HSE06 gives neutral P on the Pd site in PdRb2P2 [Cmcm] (supercell of 30 atoms) a calculated largest energy gap near the Fermi level of 0.722 eV, a calculated electronic gap between occupied and empty levels of 0.604 eV, a total magnetic moment per cell of 1 μB and a maximum atom-resolved spin moment of 0.222 μB.

HSE06 predicts that a neutral missing Al atom (site 2 of 5) in Al5Ga2InAs8 [Cm] (supercell of 32 atoms) (remark: doubtful: the moment doesn't fit the electron count, so bands are partly filled on this k-mesh) has a calculated largest energy gap near the Fermi level of 0.830 eV, a calculated electronic gap between occupied and empty levels of 0.000 eV, a total magnetic moment per cell of 1.5 μB and a maximum atom-resolved spin moment of 0.297 μB.

PBEsol gives a Mg substitutional on Sc (site 3 of 3) in Al3InSc3N7 [Cm] (1-in-9 replacement) a calculated largest energy gap near the Fermi level of 1.641 eV and a calculated electronic gap between occupied and empty levels of 0.000 eV.

DD-r²SCANH predicts that Al4CdAs4Se [R3m] has a calculated largest energy gap near the Fermi level of 2.528 eV and a calculated electronic gap between occupied and empty levels of 2.528 eV.

HSE06 predicts that a Cl substitutional on F (4-fold site) in Pb2CsF5 [I4/mmm] (1-in-20 replacement) has a calculated largest energy gap near the Fermi level of 4.542 eV and a calculated electronic gap between occupied and empty levels of 4.542 eV.

r²SCAN+rVV10 gives a La substitutional on Zr in Ni2TiZrGe2 [R3m] (1-in-4 replacement) a calculated largest energy gap near the Fermi level of 0.641 eV and a calculated electronic gap between occupied and empty levels of 0.000 eV.

HSE06 gives a W substitutional on Ti in half-Heusler PtTiGe (1-in-8 replacement) (remark: doubtful: a hybrid seldom loses a moment, so this one has probably kept a false state from its start) a calculated largest energy gap near the Fermi level of 1.406 eV, a calculated electronic gap between occupied and empty levels of 0.000 eV, a total magnetic moment per cell of 0.000 μB and a maximum atom-resolved spin moment of 0.000 μB.

HSE06 gives a neutral missing In atom (site 1 of 4) in GaIn2P2As [Cm] (supercell of 36 atoms) (remark: doubtful: the moment doesn't fit the electron count, so bands are partly filled on this k-mesh) a calculated largest energy gap near the Fermi level of 0.541 eV, a calculated electronic gap between occupied and empty levels of 0.000 eV, a total magnetic moment per cell of 1.75 μB and a maximum atom-resolved spin moment of 0.458 μB.